Simulation summary

| formula | case | method | remark | EB(Si 2p3/2) (adsorbate-free surface E_vac = 0, calibrated to one experimental line) [eV] | Si 2p3/2 binding energy shift relative to the substrate peak [eV] |
|---|---|---|---|---|---|
| Si(100)-p(2×2) (clean, buckled dimers) | surface Si atom (bonded to 3 Si, and to Al of the adsorbate; 0.4 Å below the adsorbate-free surface's top heavy atom) beside intact adsorbed AlMeCl2, areal coverage of 0.85 per square nanometer | HSE06 ΔSCF on r2SCAN+rVV10 geometries | its lab check passed, but had no case like this; at best metastable, as a reacted form is lower | 104.19 | -0.10 |